Computed values

Compound, Space group, Case, Functional, Remark, Result, measured
TiMo2SnSe8, C2/m, -, PBEsol, -, DOS near EF (about ±0.4 eV) 0.493 states/eV per atom, -
TaNb5N6, C2/m, +1% biaxial strain in the (001) plane, optB88-vdW, -, DOS near EF (about ±0.4 eV) 0.392 states/eV per atom, -
CrTi6C4Nb, P-6m2, -, PBEsol, "doubtful: the run may have ended in a false, metastable or unconverged electronic or spin state", DOS near EF (about ±0.4 eV) 0.763 states/eV per atom; maximum local spin moment 0.001 μB, -
Zr3Al3C5, P63/mmc, +1% biaxial strain in the (0001) plane, r2SCAN, -, DOS near EF (about ±0.4 eV) 0.088 states/eV per atom; energy difference ΔE with respect to the unstrained lattice 3.748 meV atom⁻¹; mean in-plane stress σ∥ (positive = tensile) 4.821 GPa, -
SnSi5C3Ge3, P3m1, -0.5% uniaxial strain along [0001], WC, -, DOS near EF (about ±0.4 eV) 0.124 states/eV per atom, -
B7N4P3, R3m, "+1.5% biaxial strain in the (0001) plane, other dimensions held", r2SCAN, -, DOS near EF (about ±0.4 eV) 0.026 states/eV per atom, -
Fe2IrPd, P4/mmm, "+1.6% biaxial strain in the (001) plane, other dimensions held", RPBE, "doubtful: the average over energy may be far from the value at the Fermi level itself, and can even change the other way", DOS near EF (about ±0.4 eV) 0.759 states/eV per atom, -
InBPAs, P3m1, -, r2SCAN, -, DOS near EF (about ±0.4 eV) 0.349 states/eV per atom, -
Mn3PtAs, P-4m2, -, PBEsol, -, DOS near EF (about ±0.4 eV) 0.767 states/eV per atom, -
WMoN2, Cc, -, optB88-vdW, -, DOS near EF (about ±0.4 eV) 0.349 states/eV per atom, -
C14 TiZn2, -, -1.5% biaxial strain in the (0001) plane, BLYP, -, DOS near EF (about ±0.4 eV) 1.148 states/eV per atom; energy difference ΔE with respect to the unstrained lattice 4.566 meV atom⁻¹; mean in-plane stress σ∥ (positive = tensile) -3.599 GPa, -
TaW3Si8, Immm, -, r2SCAN, "doubtful: the average over energy may be far from the value at the Fermi level itself, and can even change the other way", DOS near EF (about ±0.4 eV) 0.220 states/eV per atom, -
MnGa4, Im-3m, -, PBEsol, doubtful, DOS near EF (about ±0.4 eV) 0.371 states/eV per atom, -
Cu2Sb-type dimanganese antimonide, -, -, PBE, -, DOS near EF (about ±0.4 eV) 0.858 states/eV per atom; maximum local spin moment 3.308 μB, "ordered moment 2.1 μB (Cu2Sb type, for Mn, Mn1 site, antiparallel to Mn2)"
CuCo2S4, Fd-3m, at 1.5 GPa, PBEsol, -, DOS near EF (about ±0.4 eV) 0.480 states/eV per atom, -
MnFe2Pt4Ni5, Pmm2, -, PBEsol, -, DOS near EF (about ±0.4 eV) 0.864 states/eV per atom; spin polarization near EF -31.25 %; maximum local spin moment 3.446 μB, -
Fe2Ga, Cmmm, -, LAK, -, DOS near EF (about ±0.4 eV) 0.354 states/eV per atom; maximum local spin moment 2.619 μB, -
Mg10GeBi, C2, at 4.5 GPa, PBE, -, DOS near EF (about ±0.4 eV) 0.425 states/eV per atom, -
Hf2MoVO8, Cmm2, -, PBEsol, "doubtful: the average over energy may be far from the value at the Fermi level itself, and can even change the other way", DOS near EF (about ±0.4 eV) 0.336 states/eV per atom; spin polarization near EF 78.51 %, -
Ta2Mo2SeTe7, Pm, +1.5% biaxial strain in the (001) plane, r²SCAN+rVV10, -, DOS near EF (about ±0.4 eV) 0.421 states/eV per atom; energy difference ΔE with respect to the unstrained lattice 4.286 meV atom⁻¹; mean in-plane stress σ∥ (positive = tensile) 1.977 GPa, -
Pb2CGe, P3m1, -, rev-vdW-DF2, -, DOS near EF (about ±0.4 eV) 0.390 states/eV per atom, -
TaWNbAsP2, Cm, -, SCAN, -, DOS near EF (about ±0.4 eV) 0.297 states/eV per atom, -
Ta3Nb3C2As4, P-3m1, -, LDA, -, DOS near EF (about ±0.4 eV) 0.706 states/eV per atom, -
Ta2WAl9, Fmmm, -, PBEsol, -, DOS near EF (about ±0.4 eV) 0.291 states/eV per atom, -
Mo2Pt4NiSi5, Pm, -1% uniaxial strain along [001], r2SCAN, -, DOS near EF (about ±0.4 eV) 0.440 states/eV per atom; energy difference ΔE with respect to the unstrained lattice 0.914 meV atom⁻¹; uniaxial stress σ (positive in tension) -1.967 GPa, -
InLiO, P4/mmm, -, PBEsol, -, DOS near EF (about ±0.4 eV) 0.157 states/eV per atom, -
NbWSn2S8, Cm, +2% uniaxial strain along [100], PBE+D3(BJ), -, DOS near EF (about ±0.4 eV) 0.364 states/eV per atom; energy difference ΔE with respect to the unstrained lattice 0.410 meV atom⁻¹; uniaxial stress σ (positive in tension) 0.481 GPa, -
SnGeSe4, P21/c, -, r2SCAN, doubtful, DOS near EF (about ±0.4 eV) 0.195 states/eV per atom, -
Hf3V2S2Se8, P3m1, +1.6% uniaxial strain along [1-100], PBE+D3(BJ), -, DOS near EF (about ±0.4 eV) 0.401 states/eV per atom; spin polarization near EF 63.91 %; maximum local spin moment 1.269 μB; energy difference ΔE with respect to the unstrained lattice 1.637 meV atom⁻¹; uniaxial stress σ (positive in tension) 1.540 GPa, -
Na2PF, P3, -0.75% uniaxial strain along [0001], AM05, -, DOS near EF (about ±0.4 eV) 0.394 states/eV per atom, -
Si3C2Ge, P3m1, at 6 GPa, PBEsol, -, DOS near EF (about ±0.4 eV) 0.177 states/eV per atom, -
CrOsO6, P4/mbm, -0.5% biaxial strain in the (001) plane, r2SCAN, -, DOS near EF (about ±0.4 eV) 0.416 states/eV per atom; energy difference ΔE with respect to the unstrained lattice 0.766 meV atom⁻¹; mean in-plane stress σ∥ (positive = tensile) -1.521 GPa, -